We ran HSE on Al2In4PAs5 (P3m1) and found that its theoretical smallest direct gap is 1.129 eV.

We ran HISS on In4AlN5 (R3m) (-1.5% uniaxial strain along [1-100]) and found that its theoretical smallest direct gap is 1.729 eV, its strain energy is 1.909 meV per atom and its uniaxial stress (tension positive) is -2.836 GPa.

We ran HSE on zinc blende aluminum phosphide (F-43m) (uniaxial strain ∥ [110]: +2%, transverse dimensions constant) and found that its theoretical smallest direct gap is 3.921 eV. When unstrained AlP (zincblende, F-43m) is measured, the smallest direct gap is 3.63 eV (4 K, optical).

We ran r2SCAN0 on Sc2YAl2N5 (R3m) and found that its theoretical smallest direct gap is 3.198 eV.

We ran M05-2X on beta-Ge3N4 (P63/m) (-3% biaxial strain in the (10-10) plane) and found that its theoretical smallest direct gap is 7.312 eV.

We ran SCAN0 on Sr2SSe (P4/mmm) and found that its theoretical smallest direct gap is 4.205 eV.

When chlorine azide (Cmc2_1) is calculated with QSGW, the theoretical smallest direct gap is 6.989 eV.

When KB2NbO6 (R-3) is calculated with r2SCAN+D3(BJ)-ATM, the theoretical smallest direct gap is 3.215 eV.